compound, symmetry, system, theory, remark, result, lab value
GST124, R3m, -, rev-vdW-DF2, -, a 4.247 Å; cell parameter along the c axis 42.60 Å; mass per unit volume 6.187 g/cm3; mean nearest-neighbour (NN) spacing 2.987 Å; shortest center-to-vertex distance in the Sb coordination polyhedron 3.008 Å; longest center-to-vertex distance in the Sb coordination polyhedron 3.190 Å, "GeSb2Te4 (stable, layered, R-3m): density = 6.467 g/cm³ (calculated from lattice parameters)"
FeNi5, P4/mmm, -, GGA-PBEsol, -, a 2.457 Å; cell parameter along the c axis 10.45 Å; mass per unit volume 9.194 g/cm3; mean nearest-neighbour (NN) spacing 2.449 Å, -
AlSCl, R3m, +0.8% uniaxial strain along [11-20], HSE06+D3, -, a 3.626 Å; cell parameter along the c axis 18.83 Å; mass per unit volume 2.184 g/cm3; mean nearest-neighbour (NN) spacing 2.150 Å; shortest center-to-vertex distance in the Al coordination polyhedron 2.076 Å; longest center-to-vertex distance in the Al coordination polyhedron 2.305 Å, unstrained AlSCl (orthorhombic): density = 1.87 g/cm³
Hf6PtSn, P-3, +4.5% biaxial strain in the (0001) plane, r²SCAN, -, a 8.066 Å; cell parameter along the c axis 9.156 Å; mass per unit volume 13.37 g/cm3; mean nearest-neighbour (NN) spacing 2.829 Å; shortest center-to-vertex distance in the Hf coordination polyhedron 2.761 Å; longest center-to-vertex distance in the Hf coordination polyhedron 3.619 Å, -
TaVPd10, C2/m, -, r²SCAN, -, "a 7.871 Å; cell parameter along the b axis 7.871 Å; cell parameter along the c axis 6.134 Å; mass per unit volume 11.96 g/cm3; mean nearest-neighbour (NN) spacing 2.720 Å; ∠(a, c) of the conventional cell 108.7 degrees", -
eta2-AlCu, -, -, r²SCAN, -, "a 11.97 Å; cell parameter along the b axis 4.068 Å; cell parameter along the c axis 6.825 Å; mass per unit volume 5.498 g/cm3; mean nearest-neighbour (NN) spacing 2.447 Å; ∠(a, c) of the conventional cell 124.7 degrees", density = 5.31 g/cm³ (η)
WAlO4, Immm, at 15 GPa, r²SCAN, "doubtful: the cells may differ in a second way, such as a distortion that only some of them made, so their differences needn't come from the stated change", a 6.278 Å; cell parameter along the b axis 6.235 Å; cell parameter along the c axis 11.74 Å; mass per unit volume 7.941 g/cm3; mean nearest-neighbour (NN) spacing 1.882 Å; shortest center-to-vertex distance in the W coordination polyhedron 1.887 Å, WAlO4 (C2/m) at ambient pressure: density = 7.69 g/cm³ (single crystal)
germanium selenide, P63/mmc, -, r²SCAN, -, a 3.849 Å; cell parameter along the c axis 7.051 Å; mass per unit volume 5.567 g/cm3; mean nearest-neighbour (NN) spacing 2.836 Å; shortest center-to-vertex distance in the Se coordination polyhedron 2.836 Å; longest center-to-vertex distance in the Se coordination polyhedron 2.836 Å, "GeSe (orthorhombic, Pnma): density = 5.56 g/cm³"